Computed values

We ran r²SCAN on Ba2MgP2 in #36 and found that its E_form is -1.20 eV per atom.

When PbFBr in #129 is calculated with PET-MAD-S 1.6 (machine-learned potential), the E_form is -1.94 eV per atom.

We ran MACE-MPA-0 (machine-learned potential) on Sn2TaSb3O12 in #1 and found that its E_form is -1.81 eV per atom.

When In2AlP2As in Cm is calculated with r²SCAN, the E_form is -0.48 eV per atom.

When MnAl2 in #123 is calculated with r²SCAN, the E_form is -0.16 eV per atom.

When Ti6AgGe in #187 is calculated with MS1 (remark: doubtful: it includes the strain energy of another functional's geometry), the E_form is -0.22 eV per atom.

We ran HSE on TaRh5 in #189 and found that its E_form is -0.45 eV per atom.

When ZrCdGa2 in #123 is calculated with GGA-PBEsol, the E_form is -0.44 eV per atom.

We ran RPA@r²SCAN on scheelite-type ScVO4 and found that its E_form is -2.99 eV per atom.

When YTa2Ga4 in #139 is calculated with GGA-PBEsol, the E_form is -0.46 eV per atom.

We ran rMS-RPBEl on TiMo3CN3 in #221 and found that its E_form is -0.29 eV per atom.

We ran PET-MAD-S 1.6 (machine-learned potential) on ordered Cd0.75Hg0.25S0.5Se0.5 in #160 and found that its E_form is -0.64 eV per atom.

We ran optPBE-vdW on Y2Cu3In in #8 (remark: doubtful: it includes the strain energy of another functional's geometry) and found that its E_form is -0.31 eV per atom.

When Hf2CuAl in Pmmm is calculated with GGA-PBEsol, the E_form is -0.20 eV per atom.

When BaZn2Sn3 in #191 is calculated with TM (remark: doubtful: it includes the strain energy of another functional's geometry), the E_form is -0.29 eV per atom.

When KZn2AlS4 in #121 is calculated with PET-MAD-S 1.6+D3(BJ) (machine-learned potential), the E_form is -1.18 eV per atom.